{"formula": "C15H18Br3ClO3", "sg": "C2", "xc": "r2SCAN+rVV10", "hull distance [meV atom⁻¹]": 248, "atomisation energy per atom [eV/atom]": 4.46, "calculated density [g/cm³]": 2.01}
{"formula": "KC2O2N7", "sg": "P2_1/c", "xc": "r²SCAN", "mean K Bader volume [Å3]": 20.6, "mean C Bader volume [Å3]": 5.6, "mean O Bader volume [Å3]": 17.1, "mean N Bader volume [Å3]": 14.1}
{"formula": "VH2", "sg": "I4/mmm", "xc": "r²SCAN", "remark": "metallic, and in good metals electrons carry most of the heat", "bulk modulus divided by modulus of rigidity": 1.92, "speed of sound (longitudinal) [km/s]": 6.87, "sound velocity vT (shear mode) [km/s]": 3.81, "average sound speed v_avg [km/s]": 4.25, "TD [K]": 674, "minimum lattice thermal conductivity [W/mK]": 2.3}
{"formula": "AgPtS2O8", "sg": "C2/m", "xc": "r²SCAN", "hole effective mass along a direction 14° from [101] [m0]": 1.7, "mh* along b [m0]": 2.9, "hole effective mass along a direction 22° from [10−1] [m0]": 3.4}